Computed values

KNa2Tl3F6 in C2/m by r²SCAN -> energy separation between the two highest valence bands 0.25 eV
Na4(O2)3 in Cc by r²SCAN -> ħω_p 0.27 eV, √⟨v_F²⟩ 0.57 ×10⁵ m/s, resistivity–mean free path product (ρλ) 413 ×10⁻¹⁶ Ω m², lowest Drude plasma frequency 0.23 eV, highest plasma frequency ωp in any direction 0.32 eV, resistivity–mean free path product along the best axis 291 ×10⁻¹⁶ Ω m²
Ir2CuB2 in I4/mmm by r²SCAN -> reflectance at 450 nm 51 %, reflectance at 550 nm 51 %, reflectance at 633 nm 49 %, reflectance at 650 nm 49 %
Fe2CoGaN in P4/mmm by r²SCAN -> E_form -0.08 eV atom⁻¹
Li3Mn2O5 in P-1 by r2SCAN+U -> calculated electronic band gap 1.46 eV
SmNiIn in P-62m by r²SCAN -> second-order elastic constant C11 122 GPa, second-order elastic constant C12 67.7 GPa, second-order elastic constant C13 78.6 GPa, second-order elastic constant C33 102 GPa, second-order elastic constant C44 48.6 GPa
Ba10N5ICl4 in R-3m by r2SCAN+rVV10 -> volume per atom 28.1 Å^3/atom
Ni12Sn3Te in P4/mmm by r²SCAN -> ε″ (interband, 0.5 eV) 40, ε″ (interband, 0.75 eV) 55, ε″ (interband, 1 eV) 68, ε″ (interband, 1.25 eV) 55, ε″ (interband, 1.5 eV) 44, ε″ (interband, 2 eV) 18